Calculated properties

According to RPBE, the Rh3Te2(110) surface (space group Cmcm) has an energy of oxygen adsorption with the revised Perdew–Burke–Ernzerhof (RPBE) functional of 1.48 eV, a RPBE E_ad(OH) of 0.57 eV and an E_ads(O) − E_ads(OH) (RPBE) of 0.91 eV.
According to RPBE, the Ir2USi2(112) surface (space group P4/nmm) has an energy of oxygen adsorption with the revised Perdew–Burke–Ernzerhof (RPBE) functional of -1.20 eV.
At the RPBE level, the (111) surface of Pd2MnSn (space group Fm-3m) shows an energy of oxygen adsorption with the revised Perdew–Burke–Ernzerhof (RPBE) functional of 0.81 eV, a RPBE E_ad(CO) of -0.44 eV and an E_ads(O) − E_ads(CO) (RPBE) of 1.25 eV.
At the RPBE level, the Sn2Pt5Pd(103) surface (space group I4mm) shows an energy of oxygen adsorption with the revised Perdew–Burke–Ernzerhof (RPBE) functional of 1.32 eV.
According to RPBE, the (001) surface of HfZr2 (space group C2/m) has an energy of oxygen adsorption with the revised Perdew–Burke–Ernzerhof (RPBE) functional of -2.81 eV.
According to RPBE, the AgPd5Te2(001) surface (space group I4/mmm) has an energy of oxygen adsorption with the revised Perdew–Burke–Ernzerhof (RPBE) functional of 2.23 eV, a RPBE E_ad(OOH) of 4.41 eV and an E_ads(O) − E_ads(OOH) (RPBE) of -2.18 eV.
At the RPBE level, the Ag2GeTe3(010) surface (space group Imm2) (remark: relaxed again to a volume 10% larger than its try's) shows an energy of oxygen adsorption with the revised Perdew–Burke–Ernzerhof (RPBE) functional of 1.48 eV, an E_ads(O) − E_ads(OOH) (RPBE) of -2.94 eV and a RPBE E_ad(OOH) of 4.42 eV.
According to RPBE, the PdSbTe(100) surface (space group P2_13) has an energy of oxygen adsorption with the revised Perdew–Burke–Ernzerhof (RPBE) functional of 1.54 eV, a RPBE E_ad(OH) of 0.39 eV and an E_ads(O) − E_ads(OH) (RPBE) of 1.14 eV.
At the RPBE level, the AgCa(010) surface (space group Cmcm) shows an energy of oxygen adsorption with the revised Perdew–Burke–Ernzerhof (RPBE) functional of -1.17 eV.
According to RPBE, the IrTe2(100) surface (space group Pnma) has an energy of oxygen adsorption with the revised Perdew–Burke–Ernzerhof (RPBE) functional of 1.83 eV, a RPBE E_ad(OH) of 0.70 eV and an E_ads(O) − E_ads(OH) (RPBE) of 1.13 eV.
At the RPBE level, the Ir2RhTe5Se(20-1) surface (space group Cm) shows an energy of oxygen adsorption with the revised Perdew–Burke–Ernzerhof (RPBE) functional of 1.79 eV, a RPBE E_ad(OH) of 0.74 eV and an E_ads(O) − E_ads(OH) (RPBE) of 1.05 eV.
At the RPBE level, the (001) surface of Ta5Ni6Sn6 (space group Cm) shows an energy of oxygen adsorption with the revised Perdew–Burke–Ernzerhof (RPBE) functional of -2.24 eV.
At the RPBE level, the Zn2CuPd(110) surface (space group Fm-3m) shows an energy of oxygen adsorption with the revised Perdew–Burke–Ernzerhof (RPBE) functional of 0.52 eV, a RPBE E_ad(CO) of -0.58 eV and an E_ads(O) − E_ads(CO) (RPBE) of 1.10 eV.
At the RPBE level, the Sn2Rh(110) surface (space group I4/mcm) shows an energy of oxygen adsorption with the revised Perdew–Burke–Ernzerhof (RPBE) functional of 0.90 eV, a RPBE E_ad(CO) of -0.72 eV and an E_ads(O) − E_ads(CO) (RPBE) of 1.61 eV.
At the RPBE level, the SnRh(100) surface (space group P2_13) shows an energy of oxygen adsorption with the revised Perdew–Burke–Ernzerhof (RPBE) functional of 1.33 eV, a RPBE E_ad(CO) of -1.39 eV and an E_ads(O) − E_ads(CO) (RPBE) of 2.72 eV.
At the RPBE level, the InNi4Th(100) surface (space group F-43m) shows an energy of oxygen adsorption with the revised Perdew–Burke–Ernzerhof (RPBE) functional of -0.53 eV.
At the RPBE level, the Zn2AgPd(110) surface (space group Fm-3m) shows an energy of oxygen adsorption with the revised Perdew–Burke–Ernzerhof (RPBE) functional of 0.81 eV, a RPBE E_ad(CO) of -0.58 eV and an E_ads(O) − E_ads(CO) (RPBE) of 1.39 eV.
At the RPBE level, the ZnCuAgCl4(010) surface (space group Pc) (remark: relaxed again to an a axis 7% longer than its try's) shows an energy of oxygen adsorption with the revised Perdew–Burke–Ernzerhof (RPBE) functional of 3.15 eV.
At the RPBE level, the Ag6Ni17Ge3(001) surface (space group P-1) shows an energy of oxygen adsorption with the revised Perdew–Burke–Ernzerhof (RPBE) functional of 2.39 eV, a RPBE E_ad(OOH) of 4.00 eV and an E_ads(O) − E_ads(OOH) (RPBE) of -1.61 eV.